Calculated properties

* clean Si(111)-(2×2) with adatoms, reaction GaCl3(g) → GaCl2* + Cl* (dissociative adsorption; GaCl2 goes to the Si rest atom and Cl to the Si adatom) at an adatom and the nearest rest atom (bare Si and bare Si), 1.54 nm² cell: r2SCAN+rVV10 length of the newly formed Ga-Si bond in the product 2.37 Å, length of the newly formed Cl-Si bond in the product 2.07 Å